First-principles data

When W2CuTi [R3m] is calculated with SCAN, the average DOS within approximately ±0.2 eV of the Fermi level is 1.024 states/eV per atom.
We ran revTPSS on Co2PdNi3 [P3m1] (remark: doubtful: it includes the strain energy of another functional's geometry) and found that its E_f is 0.07 eV per atom.